[r2SCAN on HSE06 geometries] quartz (silica) (space group P3221, no. 154), substitutional zirconium impurity at the silicon site, charge -1, spin 1/2, about C2 symmetry, nucleus: O with 1 Si at 1.58 Å and 1 Zr at 2.00 Å, 2.0 Å from the atom with the most spin, mean of 2 alike (remark: a lower, rearranged state exists): quadrupole coupling eQVzz/h of ¹⁷O = -2.26 MHz, net spin on the atom (in its Voronoi cell) = 0.053 electrons
[PBEsol] θ-CuAl2 (101)[010] STGB containing Si substituted for Al, 1.08 solute atoms per nm² (remark: not checked against measurements; a lower structure of the clean boundary exists): segregation energy from the same sort of site in bulk CuAl2 (negative if bound) (most stable site) = -0.03 eV
[RPBE//rev-vdW-DF2] NCHCHN on the Al/Ni-terminated (110) surface of NiAl (remark: the same calculation in rev-vdW-DF2 missed its lab check): formation energy (against NH3(g), CH4(g) and H2(g)) = 4.20 eV
[HSE06 on r2SCAN geometries] amorphous phase of In-Ga-Zn-O with 3:2:1 cation stoichiometry, O atom (bonded to 2 In and 2 Ga; 2.61 Å from the defect) at interstitial H (charge -1; as a hydroxyl; nearest metals Zn at 2.3 Å, Ga at 2.5 Å, In at 2.7 Å, In at 2.7 Å and In at 2.7 Å) (remark: such values missed their lab check; a learned potential made the glass; it may ionize in a larger cell; metals trap two of the electrons, and in HSE06 such forms are almost never as stable as charge +1; includes a lasting rearrangement of the glass): quadrupole coupling C_Q of ¹⁷O = 3.84 MHz
[PBE0-D3(BJ)//ωB97X-D3(BJ)] the gas-phase dissociative ionization e⁻ + RhClBr2 → RhClBr + Br⁺ + 2 e⁻ (remark: not checked against measurements; a ground state's spin is unsure): thermochemical threshold energy at 0 K = 13.41 eV
[DD-PBE0] interstitial oxygen in amorphous InGaZnO4, at a site where it rests at charge 0 as a peroxide ion, with O bonded to Zn at 1.97 Å, Zn at 2.02 Å, In at 2.52 Å, and O bonded to Ga at 1.92 Å, In at 2.23 Å (remark: a learned potential made the glass; not checked against measurements, and a related check on crystals missed; one site in one model): transition level below conduction band (0/-2) = 1.21 eV, transition level above valence band (0/-2) = 2.21 eV
[harmonic transition-state theory on rev-vdW-DF2] the reaction Ti(NH)Cl* → Ti(HCl)N* on N/Ti-terminated TiN(100) (remark: this method missed its lab check on barriers; probably too high; no saddle, and the path may rise further; a reactant or product has no intact minimum): log10 of the forward rate constant in s⁻¹ (200 °C) = -16.7, log10 of the forward rate constant in s⁻¹ (300 °C) = -11.3, log10 of the forward rate constant in s⁻¹ (400 °C) = -7.5
[r2SCAN+rVV10] acetic acid adsorbed on Si(111), with one CH3 on each top Si atom, coverage 0.87 per nm², intact: net Bader charge on the adsorbate = -0.01 e, vacuum level shift on adsorption = -0.10 eV
[r2SCAN+rVV10] HfCl4 adsorbed on Ru(0001) precovered with 1 ML H in fcc hollows, coverage 0.99 per nm², intact: net Bader charge on the adsorbate = -0.02 e, work function change on adsorption = -0.03 eV
[r2SCAN+rVV10] ZrO2 glass, one H2O molecule, at one cell's lowest site, centred 2.1 Å from the nearest atom of the undisturbed glass, closest contact H to O 1.40 Å, at rest (remark: a learned potential made the glass; for the intact gas, which may also react with the glass): Bader charge of the molecule = -0.03 e, longest bond length in the molecule = 1.037 Å, largest displacement of an atom of the glass = 0.31 Å, strain energy of the glass = 0.80 eV
[HSE06 on r2SCAN geometries] amorphous Ga2O3, Ga atom (bonded to 4 O; 3.60 Å from the defect) at an O vacancy (charge 0; the missing O was bonded to 3 Ga; nearest metals Ga at 1.5 Å, Ga at 1.6 Å, Ga at 2.5 Å, Ga at 3.3 Å and Ga at 3.3 Å) (remark: such values missed their lab check; a learned potential made the glass): quadrupole coupling C_Q of ⁷¹Ga = -22.8 MHz
[PBEsol on r2SCAN+rVV10 geometries] free-standing (111) slab of polar orthorhombic (Pca21) Hf0.5Zr0.5O2 with 6 cation layers, polar axis c, Hf and Zr in alternate planes, 1×2 cell, with 2 × (OH⁻ added on the positive face and H⁺ added on the negative face) per 91 Å² cell (remark: not checked against measurements): surface energy (mean of both faces, relative to the crystal and free H2O at 0 K) = 0.97 J/m², energy relative to the bulk monoclinic (P21/c) phase and free H2O at 0 K = 283.2 meV per cation, energy of the crystal that it was cut from relative to the bulk monoclinic (P21/c) phase = 55.2 meV per cation, energy change from the bare film (per pair of charges put on the faces, taking up H2O, negative if favorable) = -2.347 eV